DFT results

| Compound | Method | Remark | Result |
|---|---|---|---|
| glassy Ge21Si12Sb19Te38.4Se9.6 (at.%) | hybrid DFT (HSE06) | a learned potential made the glass | calculated band gap excluding tail states 1.385 eV |
| glassy Si0.53Y0.24Zr0.23O1.14N0.49 | r²SCAN+rVV10 | a learned potential made the glass; this method failed its lab check; its conductivities tend to be low | diffuson thermal conductivity (Allen-Feldman) at 300 K 0.809 W m⁻¹ K⁻¹; thermal diffusivity κ/(ρc) at 300 K 0.377 mm²/s |